formula, system, theory, remark, minimum energy thermochemically required for the reaction at 0 K [eV]
the gas-phase ion-pair formation e⁻ + TiOBr2 → TiBr2⁺ + O⁻ + e⁻, -, r²SCAN-D4//ωB97X-D3(BJ), not checked against measurements, 13.14
gas-phase dissociative electron attachment e⁻ + SiMe3(NHSiMe3) → SiMe2(NHSiMe3)⁻ + CH3, -, B2GP-PLYP-D3(BJ)//ωB97X-D3(BJ), not checked against measurements, 2.91
F⁻ formation from gas-phase ZnF by electron attachment with loss of atomic Zn, -, B2GP-PLYP-D3(BJ)//ωB97X-D3(BJ), not checked against measurements, -0.43
gas-phase dissociative electron attachment e⁻ + MeCpH → MeCp + H⁻, parent molecule: 1-methylcyclopentadiene, ωB97M-V//ωB97X-D3(BJ), not checked against measurements, 2.61
reaction SiBr3I(g) + e⁻ → SiBr3(g) + I⁻(g), -, ωB97M-V//ωB97X-D3(BJ), not checked against measurements, 0.01
ionizing collision of an electron with a free SiHClBrI molecule producing SiHClI + Br⁺ + 2e, -, r²SCAN-D4//ωB97X-D3(BJ), not checked against measurements, 15.58
gas-phase dissociative electron attachment e⁻ + MoCp2F → MoCpF⁻ + Cp, -, PBE0-D3(BJ)//ωB97X-D3(BJ), not checked against measurements, 2.90
gas-phase dissociative electron attachment e⁻ + WO(OMe) → WO + OCH3⁻, -, B2GP-PLYP-D3(BJ)//ωB97X-D3(BJ), not checked against measurements; a ground state's spin is unsure, 2.94